First-principles data

Ag3Ga2AlSe6 (space group I-4), (103) surface, ending in 3 Se over GaAl2, from the bulk band edges; r2SCAN; electron affinity (EA) 4.69 eV
(110) Heusler Co2MnGe surface, outermost layer Co2MnGe, subsurface Co2MnGe; r2SCAN; outward displacement of the outermost Co atoms relative to the slab centre 0.01 Å; outward displacement of the outermost Mn atoms relative to the slab centre 0.03 Å; outward displacement of the outermost Ge atoms relative to the slab centre -0.01 Å